DFT results

MgBe2P2 [P-3m1] | r2SCAN | DOS effective mass md* of the conduction band 0.53 m0 | effective DOS Nc (T = 300 K) 9.7e+18 per cm³ | energy separation between the two lowest conduction bands 4.53 eV | effective hole mass 0.64 m0 | m*_DOS,h 1.1 m0 | 300 K effective density of valence-band states NV 3e+19 per cm³
C12H14Cl2N4Pd2 [P2_1/c] | r²SCAN+rVV10 | DOS effective mass md* of the conduction band 9.3 m0 | effective DOS Nc (T = 300 K) 7.1e+20 per cm³ | energy separation between the two lowest conduction bands 0.00 eV | effective hole mass 6.1 m0 | m*_DOS,h 7.4 m0 | 300 K effective density of valence-band states NV 5.1e+20 per cm³
K2Co3(P2O7)2·2H2O [P2_1/c] | r²SCAN+U | DOS effective mass md* of the conduction band 18 m0 | effective DOS Nc (T = 300 K) 1.9e+21 per cm³ | E(next same-spin CB) − E(lowest CB) 0.12 eV | m*_DOS,h 17 m0 | 300 K effective density of valence-band states NV 1.8e+21 per cm³ | energy separation to the next valence band of the same spin 0.02 eV
Fr3(B12H12)At [R-3m] | r2SCAN | DOS effective mass md* of the conduction band 0.37 m0 | effective DOS Nc (T = 300 K) 5.6e+18 per cm³ | energy separation between the two lowest conduction bands 0.93 eV | effective hole mass 1.2 m0 | m*_DOS,h 9.1 m0 | 300 K effective density of valence-band states NV 6.9e+20 per cm³
C14H11N3O4 [P2_1] | r²SCAN+rVV10 | DOS effective mass md* of the conduction band 5.0 m0 | effective DOS Nc (T = 300 K) 2.8e+20 per cm³ | energy separation between the two lowest conduction bands 0.00 eV | effective hole mass 2.8 m0 | m*_DOS,h 6.8 m0 | 300 K effective density of valence-band states NV 4.5e+20 per cm³
ordered Sr0.5Ca0.5As [P-62m] | r²SCAN+rVV10 | DOS effective mass md* of the conduction band 2.1 m0 | effective DOS Nc (T = 300 K) 7.6e+19 per cm³ | energy separation between the two lowest conduction bands 0.00 eV | effective hole mass 0.58 m0 | m*_DOS,h 0.91 m0 | 300 K effective density of valence-band states NV 2.2e+19 per cm³
Ag2Pb3Br8 [C2/m] | r²SCAN+rVV10 | DOS effective mass md* of the conduction band 0.82 m0 | effective DOS Nc (T = 300 K) 1.9e+19 per cm³ | energy separation between the two lowest conduction bands 0.66 eV | effective hole mass 1.7 m0 | m*_DOS,h 2.5 m0 | 300 K effective density of valence-band states NV 9.8e+19 per cm³
YTa3O9 [Pnma] | r2SCAN | DOS effective mass md* of the conduction band 2.6 m0 | effective DOS Nc (T = 300 K) 1.1e+20 per cm³ | energy separation between the two lowest conduction bands 0.00 eV | effective hole mass 2.3 m0 | m*_DOS,h 2.1 m0 | 300 K effective density of valence-band states NV 7.5e+19 per cm³
NaCaMnH6 [F-43m] | r2SCAN | DOS effective mass md* of the conduction band 4.4 m0 | effective DOS Nc (T = 300 K) 2.3e+20 per cm³ | E(next same-spin CB) − E(lowest CB) 0.00 eV | effective hole mass 8.5 m0 | m*_DOS,h 10 m0 | 300 K effective density of valence-band states NV 8e+20 per cm³
LiTl3Cl6 [P2_1/c] | r²SCAN+rVV10 | DOS effective mass md* of the conduction band 0.99 m0 | effective DOS Nc (T = 300 K) 2.5e+19 per cm³ | energy separation between the two lowest conduction bands 0.60 eV | effective hole mass 1.8 m0 | m*_DOS,h 4.0 m0 | 300 K effective density of valence-band states NV 2e+20 per cm³
CaLaMnNbO6 [Pc] | r²SCAN+U | DOS effective mass md* of the conduction band 22 m0 | effective DOS Nc (T = 300 K) 2.6e+21 per cm³ | E(next same-spin CB) − E(lowest CB) 0.00 eV | effective hole mass 14 m0 | m*_DOS,h 14 m0 | 300 K effective density of valence-band states NV 1.4e+21 per cm³
CaZnGe2N4 [I-4] | r2SCAN | DOS effective mass md* of the conduction band 0.21 m0 | effective DOS Nc (T = 300 K) 2.4e+18 per cm³ | energy separation between the two lowest conduction bands 1.57 eV | effective hole mass 2.7 m0 | m*_DOS,h 3.9 m0 | 300 K effective density of valence-band states NV 1.9e+20 per cm³
Ce2PuO6 [P-3m1] | r2SCAN | DOS effective mass md* of the conduction band 9.1 m0 | effective DOS Nc (T = 300 K) 6.9e+20 per cm³ | E(next same-spin CB) − E(lowest CB) 0.02 eV | opposite-spin CB edge relative to the overall CB minimum 0.07 eV | effective hole mass 9.0 m0 | m*_DOS,h 5.1 m0
CsAlP2TeS6 [C2] | r²SCAN+rVV10 | DOS effective mass md* of the conduction band 4.8 m0 | effective DOS Nc (T = 300 K) 2.6e+20 per cm³ | energy separation between the two lowest conduction bands 0.22 eV | effective hole mass 0.99 m0 | m*_DOS,h 3.6 m0 | 300 K effective density of valence-band states NV 1.7e+20 per cm³
Rb6AgCl5 [C2/m] | r²SCAN+rVV10 | DOS effective mass md* of the conduction band 1.2 m0 | effective DOS Nc (T = 300 K) 3.5e+19 per cm³ | energy separation between the two lowest conduction bands 0.31 eV | effective hole mass 9.5 m0 | m*_DOS,h 11 m0 | 300 K effective density of valence-band states NV 9.1e+20 per cm³
NaCmTiO4 [P4/nmm] | r2SCAN | DOS effective mass md* of the conduction band 2.4 m0 | effective DOS Nc (T = 300 K) 9.6e+19 per cm³ | E(next same-spin CB) − E(lowest CB) 0.00 eV | effective hole mass 2.2 m0 | m*_DOS,h 7.6 m0 | 300 K effective density of valence-band states NV 5.2e+20 per cm³